PET-MAD-S 1.6 (machine-learned potential) predicts that Mg5Si (P-62m, #189) has a softest optical mode frequency at q = 0 (negative if unstable) of 131.8 cm⁻¹.
MACE-MPA-0+D3(BJ) (machine-learned potential) gives Sr2P2O2S3 (C2/m, #12) a volume per atom of 19.2 Å^3/atom.
LDA predicts that Ta3MoC4 (Pmmm, #47) has a volume per atom of 10.6 Å^3/atom.
PBEsol gives ordered Hg0.5Zn0.5Se0.5S0.5 (Cc, #9) a v_t (polycrystal) of 1.833 km s⁻¹ and a Debye temperature (elastic) of 213.7 K.